| Formula | Symmetry | Case | Theory | Remark | Result |
|---|---|---|---|---|---|
| ZnO (zinc(II) oxide) | - | Vac_Zn–N_O center, charge +1, C1 symmetry, local vibrational mode: the 2nd highest of 3, in a phonon gap | RPBE at r²SCAN's lattice | its lab check passed, but had no case like this; the defect's name may not fit its relaxed structure | ω_harm 358 cm⁻¹ |
| amorphous ternary oxide containing indium and zinc in a mole ratio of 1 to 3 | - | O atom (bonded to 4 Zn; 3.33 Å from the defect) at an O vacancy with one H 3.9 Å away (charge -1; as H on metal; the missing O was bonded to 1 In and 3 Zn; the metals nearest to the vacant site are Zn at 1.5 Å, Zn at 1.7 Å, Zn at 1.8 Å, Zn at 2.6 Å and Zn at 2.9 Å) | LAK on r²SCAN geometries | such values missed their lab check; a learned potential made the glass; metals trap two of the electrons, and in HSE06 such forms are almost never as stable as charge +1 | electric quadrupole coupling constant C_Q of the O-17 nucleus -1.66 MHz |
| β-Si3N4(0001) with NH2 and NH coverages of 6.0 and 6.0 nm⁻² | - | band of the N-H stretch of hydrogen-bonded NH2 bonded to Hf and Si (one mode per cell) at the reacting site after the step N-HfCl2(NH2)* + NH3 → N-HfCl(NH2)2* + HCl (earlier: HfCl4 binds at N-H and loses Cl as HCl, then NH3 replaces the grafted group's Cl with NH2, releasing HCl), supercell cross-section 1.5 nm² | DFT-PBEsol | not checked against measurements; the product may have lower forms | infrared band strength per cell for out-of-plane polarisation 17 km/mol |
| dissociation of SiH3Cl* into SiH3* and Cl* on the Si-terminated C54 TiSi2(111) surface precovered with 15.4 F atoms/nm² | - | cell cross-section 1.36 nm^2 | harmonic transition-state theory on optB88-vdW//rev-vdW-DF2 | the same calculation in rev-vdW-DF2 missed its lab check on clean surfaces' barriers; the surface itself rearranges; the layer rearranges into a lower form than its reference; the layer has a lower arrangement that the search missed; the barrier may be too high, as the path starts above the reactants' lowest state; counts from the reactant's rearranged layer; the top may be too high, as its layer is in a higher form than the reactant's; may include a further rebuilding of the surface | log10(kf/s⁻¹) at 200 °C -9.3; log10(kf/s⁻¹) at 300 °C -5.8; log10(kf/s⁻¹) at 400 °C -3.3 |
| monoclinic HfO2(001) between TiN(111) electrodes | - | Hf atom (bonded to 4 O at 2.02 to 2.22 Å and 1 Ti at 3.09 Å; 1.8 Å from the defect's centre; 2.5 Å into the monoclinic HfO2(001) from the electrode's outer plane) at an O vacancy (0.9 Å outside the electrode's outer plane) in a stack | r²SCAN ΔSCF | atoms' shifts narrowly missed their lab check; one small model of the interface; the oxide's binding energies are probably too high | ΔBE (Hf 4f, Fermi-referenced solid minus vacuum-referenced HfF4 gas) -9.42 eV |
| rhombohedral barium titanium oxide | - | Y_Ti | DD-RSH-CAM | - | shortest Y–O separation, defect charge +1 2.15 Å; Y displacement from the ideal lattice site, charge state +1 0.20 Å; shortest Y–O separation, defect charge -1 2.18 Å; Y displacement from the ideal lattice site, charge state -1 0.13 Å |
| PH2* → PH* + H* step on a θ-CuAl2(101) slab with mixed Al/Cu termination | - | - | rev-vdW-DF2 | - | breaking P-H bond distance at the TS 1.96 Å; magnitude of the imaginary vibrational wavenumber at the saddle point, slab kept rigid 869 cm⁻¹; net adsorbate charge at the transition state from Bader analysis -0.86 e; zero-point energy correction to the forward activation energy -0.11 eV |
| cubic NiAl (nickel monoaluminide) | Pm-3m, #221 | Cr impurity, rich limits from the elemental reference phases or the onset of spontaneous vacancy formation, neglecting secondary compound phases | RPBE on r²SCAN geometries | the same calculation in r2SCAN missed its lab check | Q (V_Al mechanism, equilibrium, Ni-rich, from the most stable site) 2.78 eV; equilibrium activation energy for diffusion by the Al vacancy mechanism, relative to its most stable site (Al-rich limit) 4.64 eV |